Simulation summary

| Compound | Space group | System | Theory | Cubic forces at classical thermal displacements percent of harmonic | Four phonon percent of heat carrying phonons scattering | Tunnelling percent of conductivity |
|---|---|---|---|---|---|---|
| Ba2Sn | Pnma | at 600 K | r2SCAN meta-GGA | 30 | 17 | 31 |